Relaxed structures from a DFT study of Ni on Si's site at the Frank partial of vacancy type in Si (Fd-3m)

They can include metastable forms and reference structures, such as a clean host or a free molecule. Learned potentials proposed many of the starting structures, and made any amorphous part.

The defect in the dipole's cell (NiSi615, charge -1, net moment 1 μB), relaxed in r2SCAN:
616
Lattice="21.269 -20.057 -2.2998 19.0102 20.057 1.6686 0 0 15.3992" pbc="T T T"
Si 31.849 -7.033 -0.551
Si 34.032 -6.043 -0.576
Si 34.042 -3.65 -0.595
Si 29.61 -3.142 -0.559
Si 36.278 -2.787 -0.606
Si 22.993 -13.381 -0.358
Si 23.026 -11.028 -0.366
Si 29.71 -10.588 -0.447
Si 25.254 -10.153 -0.395
Si 25.291 -7.792 -0.397
Si 20.74 -7.292 -0.361
Si 27.479 -6.784 -0.431
Si 20.739 -4.984 -0.36
Si 27.519 -4.407 -0.416
Si 16.355 -4.164 -0.354
Si 22.937 -4.204 -0.368
Si 18.633 -1.134 -0.401
Si 18.435 -17.277 -0.324
Si 20.708 -16.523 -0.337
Si 20.737 -14.172 -0.336
Si 16.18 -13.324 -0.294
Si 16.198 -10.961 -0.29
Si 18.48 -10.339 -0.328
Si 18.501 -8.02 -0.338
Si 14.025 -6.88 -0.295
Si 14.047 -4.545 -0.334
Si 22.789 -1.921 -0.32
Si 24.898 -1.097 -0.272
Si 11.761 -9.718 -0.192
Si 11.735 -7.329 -0.163
Si 24.894 1.17 -0.185
Si 7.36 -6.059 -0.083
Si 7.395 -3.639 -0.04
Si 9.665 -2.889 -0.047
Si 2.819 -0.381 0.049
Si 0.571 0.393 0.03
Si 27.173 1.352 0.029
Si 7.317 0.439 0.135
Si 9.556 -0.348 0.244
Si 30.75 0.349 1.131
Si 32.98 -0.429 1.237
Si 32.916 -2.866 1.334
Si 13.199 -1.366 1.264
Si 39.711 -0.379 1.323
Si 37.469 0.395 1.311
Si 30.721 -6.322 1.392
Si 30.743 -3.899 1.358
Si 15.479 -1.137 1.413
Si 30.615 2.896 1.391
Si 32.882 3.65 1.383
Si 32.917 6.069 1.418
Si 26.366 -13.253 1.539
Si 26.394 -10.876 1.525
Si 28.574 -9.875 1.487
Si 28.612 -7.486 1.481
Si 24.124 -7.133 1.535
Si 24.127 -4.805 1.547
Si 26.314 -3.853 1.525
Si 19.623 -1.917 1.545
Si 15.465 1.129 1.496
Si 28.552 7.35 1.493
Si 28.523 9.737 1.523
Si 21.856 -17.287 1.587
Si 24.116 -16.489 1.575
Si 17.313 -14.127 1.623
Si 24.137 -14.125 1.564
Si 19.591 -13.424 1.595
Si 19.621 -11.084 1.593
Si 21.875 -10.314 1.565
Si 15.107 -10.098 1.642
Si 21.898 -7.981 1.561
Si 15.109 -7.752 1.626
Si 17.398 -7.242 1.589
Si 17.424 -4.943 1.575
Si 19.641 -4.224 1.566
Si 12.974 -3.653 1.59
Si 21.764 -1.145 1.596
Si 21.722 1.155 1.643
Si 17.579 1.947 1.552
Si 23.944 4.191 1.642
Si 26.249 4.569 1.626
Si 26.263 6.902 1.604
Si 21.783 8.041 1.639
Si 21.797 10.359 1.644
Si 24.079 10.979 1.607
Si 24.094 13.341 1.623
Si 12.834 -10.651 1.716
Si 26.086 -1.562 1.669
Si 23.863 1.919 1.714
Si 17.359 4.223 1.665
Si 12.777 4.42 1.734
Si 19.554 5.003 1.652
Si 19.546 7.311 1.664
Si 14.991 7.807 1.711
Si 15.019 10.168 1.717
Si 17.248 11.043 1.686
Si 17.276 13.396 1.688
Si 19.533 14.188 1.666
Si 19.561 16.538 1.676
Si 21.836 17.291 1.666
Si 8.417 -7 1.827
Si 10.662 -6.371 1.788
Si 10.669 -3.951 1.835
Si 12.8 6.801 1.752
Si 10.558 10.614 1.77
Si 3.977 -3.553 1.916
Si 6.249 -2.805 1.903
Si 3.992 2.801 1.95
Si 10.695 3.146 1.932
Si 6.228 3.662 1.938
Si 6.237 6.058 1.911
Si 8.415 7.062 1.878
Si 6.197 -0.39 2.034
Si 27.702 0.135 2.021
Si 3.957 0.406 1.988
Si 10.585 0.677 2.226
Si 29.718 -0.671 2.992
Si 12.638 -0.113 3.135
Si 36.28 -2.788 3.246
Si 36.317 -0.394 3.22
Si 34.083 0.402 3.186
Si 31.86 -7.052 3.313
Si 34.035 -6.045 3.275
Si 34.047 -3.65 3.26
Si 29.59 -3.137 3.264
Si 34.023 2.816 3.294
Si 36.293 3.566 3.277
Si 29.615 3.968 3.35
Si 29.712 -10.595 3.405
Si 27.477 -6.79 3.417
Si 27.508 -4.412 3.428
Si 16.463 -1.901 3.365
Si 14.268 1.585 3.432
Si 29.619 6.388 3.395
Si 31.863 7.017 3.358
Si 18.425 -17.28 3.531
Si 20.702 -16.527 3.515
Si 20.733 -14.176 3.517
Si 22.99 -13.384 3.493
Si 23.023 -11.032 3.486
Si 18.476 -10.344 3.523
Si 25.253 -10.157 3.456
Si 18.496 -8.025 3.512
Si 25.287 -7.798 3.453
Si 20.735 -7.298 3.489
Si 20.73 -4.991 3.489
Si 14.04 -4.549 3.518
Si 16.345 -4.17 3.499
Si 22.929 -4.213 3.478
Si 22.755 -1.932 3.53
Si 18.605 -1.135 3.461
Si 18.54 1.165 3.501
Si 20.675 1.939 3.545
Si 25.169 7.785 3.525
Si 25.169 10.125 3.525
Si 27.446 10.668 3.465
Si 16.176 -13.328 3.557
Si 16.194 -10.965 3.56
Si 14.02 -6.884 3.557
Si 24.861 -1.109 3.574
Si 27.308 3.682 3.558
Si 13.978 3.866 3.634
Si 20.647 4.245 3.571
Si 16.164 4.814 3.604
Si 22.861 4.971 3.559
Si 16.159 7.144 3.627
Si 22.881 7.267 3.56
Si 18.385 7.993 3.598
Si 18.399 10.327 3.605
Si 13.878 10.888 3.65
Si 20.653 11.099 3.577
Si 13.904 13.265 3.645
Si 20.679 13.438 3.585
Si 16.132 14.137 3.619
Si 22.959 14.139 3.56
Si 16.153 16.501 3.617
Si 18.412 17.3 3.606
Si 11.758 -9.721 3.66
Si 11.731 -7.332 3.688
Si 24.829 1.156 3.671
Si 11.663 7.499 3.69
Si 11.696 9.891 3.689
Si 7.361 -6.06 3.77
Si 7.396 -3.639 3.811
Si 9.667 -2.889 3.804
Si 9.558 6.327 3.801
Si 2.819 -0.381 3.905
Si 0.569 0.392 3.89
Si 27.102 1.392 3.861
Si 7.367 2.876 3.865
Si 9.549 3.894 3.85
Si 7.32 0.439 3.981
Si 9.558 -0.349 4.091
Si 30.715 0.36 4.981
Si 13.198 -1.366 5.121
Si 32.951 -0.424 5.08
Si 30.715 -6.308 5.235
Si 30.726 -3.878 5.199
Si 32.905 -2.861 5.179
Si 39.687 -0.378 5.176
Si 37.431 0.392 5.168
Si 30.602 2.9 5.239
Si 32.872 3.648 5.234
Si 28.575 -9.877 5.335
Si 28.614 -7.489 5.327
Si 15.478 -1.139 5.278
Si 32.912 6.067 5.268
Si 28.548 7.346 5.344
Si 21.857 -17.287 5.435
Si 24.116 -16.489 5.424
Si 24.138 -14.125 5.415
Si 19.582 -13.429 5.447
Si 26.366 -13.254 5.389
Si 19.615 -11.089 5.445
Si 26.394 -10.877 5.376
Si 21.87 -10.318 5.416
Si 21.893 -7.985 5.411
Si 17.394 -7.246 5.441
Si 24.12 -7.137 5.385
Si 17.42 -4.947 5.426
Si 24.12 -4.809 5.394
Si 19.637 -4.227 5.417
Si 26.307 -3.858 5.371
Si 12.973 -3.655 5.442
Si 19.613 -1.921 5.398
Si 15.462 1.127 5.375
Si 17.575 1.946 5.45
Si 26.251 6.927 5.444
Si 28.521 9.733 5.373
Si 17.302 -14.134 5.477
Si 15.102 -10.104 5.494
Si 15.105 -7.758 5.477
Si 26.055 -1.569 5.504
Si 21.752 -1.146 5.452
Si 21.66 1.154 5.483
Si 23.784 1.932 5.54
Si 17.358 4.223 5.519
Si 23.929 4.2 5.482
Si 26.229 4.604 5.459
Si 19.554 5.003 5.504
Si 19.546 7.311 5.519
Si 21.783 8.042 5.494
Si 21.797 10.359 5.496
Si 17.247 11.043 5.538
Si 24.08 10.978 5.465
Si 24.095 13.339 5.477
Si 17.275 13.396 5.541
Si 19.532 14.187 5.518
Si 19.559 16.538 5.529
Si 21.835 17.291 5.518
Si 12.829 -10.659 5.568
Si 10.66 -6.377 5.64
Si 12.776 4.422 5.586
Si 12.798 6.804 5.604
Si 14.991 7.807 5.562
Si 15.018 10.168 5.57
Si 10.563 10.602 5.627
Si 8.416 -7.009 5.679
Si 10.668 -3.954 5.687
Si 8.417 7.058 5.728
Si 3.978 -3.553 5.766
Si 6.25 -2.805 5.753
Si 27.671 0.127 5.811
Si 3.964 0.407 5.837
Si 3.994 2.801 5.799
Si 10.694 3.148 5.783
Si 6.23 3.662 5.787
Si 6.238 6.057 5.761
Si 6.203 -0.39 5.883
Si 10.576 0.679 6.074
Si 29.663 -0.66 6.843
Si 12.621 -0.117 6.987
Si 34.023 -6.035 7.129
Si 34.023 -3.64 7.118
Si 29.573 -3.118 7.109
Si 36.262 -2.786 7.1
Si 36.269 -0.393 7.084
Si 34.01 0.394 7.062
Si 36.276 3.559 7.13
Si 31.837 -7.017 7.176
Si 16.477 -1.9 7.225
Si 33.999 2.808 7.151
Si 29.597 3.96 7.204
Si 29.612 6.377 7.247
Si 31.855 7.008 7.209
Si 22.991 -13.383 7.342
Si 23.024 -11.031 7.336
Si 29.709 -10.586 7.259
Si 25.252 -10.156 7.306
Si 25.288 -7.797 7.302
Si 20.732 -7.3 7.341
Si 27.478 -6.795 7.26
Si 20.73 -4.993 7.34
Si 27.514 -4.422 7.264
Si 22.928 -4.214 7.327
Si 18.624 -1.135 7.327
Si 14.242 1.585 7.29
Si 27.445 10.655 7.32
Si 18.428 -17.279 7.376
Si 20.703 -16.525 7.362
Si 20.735 -14.175 7.365
Si 16.159 -13.34 7.41
Si 16.185 -10.977 7.411
Si 18.469 -10.35 7.375
Si 18.492 -8.03 7.363
Si 14.017 -6.889 7.408
Si 14.042 -4.552 7.369
Si 16.349 -4.17 7.353
Si 22.753 -1.935 7.382
Si 24.852 -1.102 7.418
Si 18.593 1.166 7.385
Si 27.28 3.741 7.384
Si 20.645 4.239 7.424
Si 22.853 4.965 7.41
Si 22.881 7.262 7.415
Si 25.17 7.766 7.39
Si 25.169 10.111 7.383
Si 20.654 11.098 7.429
Si 20.68 13.437 7.436
Si 22.959 14.14 7.411
Si 11.751 -9.735 7.512
Si 11.728 -7.342 7.54
Si 24.739 1.167 7.482
Si 20.745 1.935 7.452
Si 13.977 3.868 7.485
Si 16.167 4.818 7.457
Si 16.158 7.146 7.478
Si 11.663 7.501 7.546
Si 18.385 7.994 7.45
Si 18.4 10.327 7.456
Si 13.876 10.891 7.503
Si 13.899 13.269 7.501
Si 16.128 14.139 7.472
Si 16.147 16.504 7.474
Si 18.407 17.301 7.459
Si 7.361 -6.06 7.619
Si 26.988 1.472 7.55
Si 11.694 9.895 7.551
Si 7.395 -3.64 7.66
Si 9.666 -2.89 7.654
Si 2.82 -0.381 7.749
Si 0.571 0.392 7.731
Si 7.367 2.877 7.716
Si 9.548 3.896 7.702
Si 9.557 6.328 7.654
Si 7.319 0.439 7.833
Si 9.555 -0.349 7.943
Si 30.545 0.341 8.897
Si 32.877 -2.854 9.045
Si 13.192 -1.368 8.969
Si 32.851 -0.424 8.971
Si 39.696 -0.379 9.014
Si 37.446 0.393 8.999
Si 30.69 -6.26 9.106
Si 30.672 -3.802 9.091
Si 15.47 -1.138 9.124
Si 30.557 2.851 9.089
Si 32.838 3.626 9.089
Si 32.89 6.042 9.12
Si 26.366 -13.251 9.239
Si 26.394 -10.873 9.227
Si 28.571 -9.865 9.189
Si 28.605 -7.472 9.186
Si 24.125 -7.128 9.234
Si 24.135 -4.799 9.238
Si 26.324 -3.86 9.204
Si 15.454 1.128 9.22
Si 28.539 7.313 9.205
Si 28.517 9.712 9.229
Si 21.857 -17.287 9.283
Si 24.116 -16.488 9.273
Si 17.309 -14.13 9.322
Si 24.138 -14.125 9.264
Si 19.587 -13.424 9.295
Si 19.62 -11.084 9.293
Si 21.874 -10.312 9.265
Si 15.078 -10.133 9.343
Si 21.901 -7.978 9.259
Si 15.093 -7.778 9.327
Si 17.388 -7.254 9.291
Si 17.424 -4.952 9.278
Si 19.647 -4.224 9.271
Si 12.971 -3.656 9.291
Si 19.645 -1.916 9.262
Si 26.147 -1.562 9.287
Si 21.793 -1.141 9.324
Si 17.565 1.947 9.295
Si 23.931 4.18 9.322
Si 26.249 6.887 9.313
Si 21.785 8.038 9.347
Si 21.798 10.356 9.347
Si 24.08 10.976 9.316
Si 24.095 13.338 9.327
Si 12.796 -10.71 9.417
Si 21.8 1.16 9.389
Si 17.363 4.225 9.371
Si 12.776 4.421 9.436
Si 26.23 4.552 9.355
Si 19.562 5.003 9.359
Si 19.547 7.31 9.369
Si 14.99 7.808 9.412
Si 15.019 10.168 9.419
Si 17.248 11.043 9.387
Si 17.276 13.396 9.39
Si 19.533 14.187 9.367
Si 19.561 16.538 9.377
Si 21.836 17.291 9.366
Si 8.415 -7.007 9.527
Si 10.66 -6.377 9.488
Si 10.667 -3.955 9.536
Si 27.553 0.31 9.478
Si 23.97 1.907 9.502
Si 12.8 6.801 9.455
Si 10.552 10.625 9.484
Si 3.978 -3.553 9.615
Si 6.25 -2.805 9.602
Si 3.993 2.801 9.649
Si 10.694 3.147 9.633
Si 6.229 3.663 9.638
Si 6.238 6.059 9.612
Si 8.415 7.064 9.58
Si 6.199 -0.39 9.732
Si 3.96 0.407 9.685
Si 10.575 0.679 9.925
Si 12.621 -0.117 10.836
Si 36.271 -2.786 10.942
Si 29.455 -0.432 10.921
Si 36.303 -0.393 10.907
Si 34.063 0.402 10.872
Si 31.846 -7.031 11.006
Si 34.028 -6.039 10.973
Si 34.034 -3.645 10.958
Si 29.487 -3.007 11.007
Si 34.011 2.813 10.993
Si 36.284 3.563 10.974
Si 29.71 -10.588 11.105
Si 27.468 -6.773 11.118
Si 27.487 -4.394 11.14
Si 16.47 -1.902 11.068
Si 14.242 1.584 11.139
Si 29.466 3.735 11.077
Si 29.526 6.25 11.106
Si 31.79 6.931 11.06
Si 18.43 -17.279 11.223
Si 20.705 -16.525 11.211
Si 20.736 -14.174 11.214
Si 22.992 -13.382 11.191
Si 23.025 -11.03 11.185
Si 18.484 -10.329 11.221
Si 25.252 -10.152 11.156
Si 18.516 -8.005 11.211
Si 25.286 -7.792 11.154
Si 20.76 -7.262 11.188
Si 20.781 -4.943 11.187
Si 14.041 -4.554 11.216
Si 16.347 -4.171 11.2
Si 22.992 -4.135 11.178
Si 22.922 -1.828 11.227
Si 18.614 -1.137 11.167
Si 18.585 1.163 11.219
Si 25.173 7.764 11.241
Si 25.171 10.11 11.232
Si 27.444 10.659 11.165
Si 16.174 -13.324 11.253
Si 16.2 -10.96 11.259
Si 14.017 -6.89 11.256
Si 25.076 -0.98 11.272
Si 25.402 1.331 11.299
Si 20.735 1.932 11.277
Si 27.09 3.397 11.271
Si 13.977 3.868 11.335
Si 20.664 4.238 11.276
Si 16.166 4.819 11.306
Si 22.881 4.954 11.266
Si 16.158 7.147 11.328
Si 22.885 7.253 11.267
Si 18.385 7.995 11.3
Si 18.4 10.328 11.306
Si 13.876 10.892 11.349
Si 20.654 11.099 11.278
Si 13.9 13.27 11.345
Si 20.68 13.438 11.285
Si 16.129 14.139 11.318
Si 22.959 14.14 11.26
Si 16.148 16.503 11.317
Si 18.408 17.301 11.304
Si 11.751 -9.736 11.356
Si 11.728 -7.342 11.386
Si 11.662 7.5 11.392
Si 11.695 9.893 11.393
Si 7.36 -6.059 11.468
Si 7.395 -3.64 11.509
Si 9.665 -2.89 11.503
Ni 27.692 1.187 11.486
Si 9.557 6.328 11.502
Si 2.819 -0.38 11.598
Si 0.569 0.392 11.578
Si 7.366 2.877 11.565
Si 9.547 3.895 11.551
Si 7.316 0.439 11.682
Si 9.553 -0.349 11.791
Si 13.191 -1.37 12.817
Si 33.019 -0.428 12.805
Si 30.803 0.37 12.773
Si 37.449 0.393 12.845
Si 30.706 -6.283 12.925
Si 30.702 -3.841 12.882
Si 32.906 -2.857 12.882
Si 39.698 -0.378 12.864
Si 32.867 3.643 12.935
Si 28.572 -9.866 13.034
Si 28.609 -7.473 13.027
Si 15.47 -1.14 12.97
Si 30.603 2.86 12.98
Si 32.909 6.057 12.968
Si 28.539 7.317 13.041
Si 21.858 -17.287 13.133
Si 24.117 -16.488 13.123
Si 24.139 -14.124 13.113
Si 19.589 -13.422 13.142
Si 26.366 -13.251 13.088
Si 19.621 -11.082 13.141
Si 26.394 -10.873 13.074
Si 21.874 -10.31 13.113
Si 21.902 -7.976 13.11
Si 17.405 -7.236 13.137
Si 24.125 -7.125 13.085
Si 17.437 -4.937 13.122
Si 24.134 -4.796 13.103
Si 19.659 -4.215 13.112
Si 26.308 -3.834 13.092
Si 12.971 -3.658 13.139
Si 19.663 -1.909 13.084
Si 21.816 -1.138 13.132
Si 15.455 1.126 13.066
Si 21.871 1.16 13.148
Si 17.567 1.946 13.134
Si 26.258 6.868 13.149
Si 28.516 9.714 13.068
Si 17.312 -14.127 13.17
Si 15.109 -10.096 13.191
Si 15.114 -7.75 13.174
Si 26.171 -1.534 13.249
Si 24.065 1.897 13.167
Si 17.365 4.225 13.217
Si 23.933 4.174 13.205
Si 26.231 4.527 13.18
Si 19.564 5.003 13.203
Si 19.547 7.31 13.218
Si 21.785 8.037 13.194
Si 21.799 10.356 13.196
Si 17.247 11.045 13.236
Si 24.081 10.976 13.164
Si 24.095 13.338 13.176
Si 17.276 13.397 13.238
Si 19.532 14.188 13.215
Si 19.56 16.539 13.225
Si 21.835 17.292 13.215
Si 12.836 -10.654 13.265
Si 10.659 -6.377 13.336
Si 12.774 4.423 13.284
Si 12.798 6.803 13.302
Si 14.989 7.809 13.26
Si 15.018 10.17 13.267
Si 10.556 10.616 13.323
Si 8.415 -7.008 13.375
Si 10.667 -3.955 13.384
Si 8.415 7.062 13.428
Si 3.977 -3.551 13.463
Si 6.249 -2.804 13.452
Si 27.808 0.168 13.539
Si 3.96 0.407 13.535
Si 3.993 2.801 13.498
Si 10.693 3.147 13.482
Si 6.229 3.663 13.487
Si 6.238 6.058 13.461
Si 6.199 -0.389 13.582
Si 10.572 0.678 13.773
Si 29.729 -0.701 14.596
Si 12.617 -0.118 14.682
Si 34.113 0.4 14.747
Si 36.339 -0.394 14.778
Si 34.025 2.814 14.841
Si 36.294 3.566 14.825
Si 16.485 -1.895 14.908
Si 29.612 3.969 14.91
Si 29.62 6.383 14.948
Si 31.863 7.014 14.907
Si 18.628 1.167 15.034
Si 14.236 1.584 14.981
Si 27.445 10.658 15.011
Si 20.79 1.933 15.066
Si 27.311 3.649 15.115
Si 20.651 4.236 15.125
Si 22.858 4.956 15.122
Si 22.888 7.254 15.112
Si 25.176 7.757 15.079
Si 18.383 7.996 15.147
Si 25.172 10.105 15.076
Si 20.654 11.1 15.125
Si 20.68 13.439 15.133
Si 22.958 14.142 15.108
Si 13.977 3.868 15.181
Si 16.166 4.82 15.152
Si 16.157 7.147 15.175
Si 11.663 7.499 15.241
Si 11.696 9.892 15.239
Si 18.4 10.329 15.154
Si 13.877 10.89 15.199
Si 13.901 13.268 15.193
Si 16.13 14.139 15.167
Si 16.15 16.503 15.164
Si 18.41 17.301 15.154
Si 7.365 2.876 15.415
Si 9.547 3.894 15.401
Si 9.557 6.327 15.351
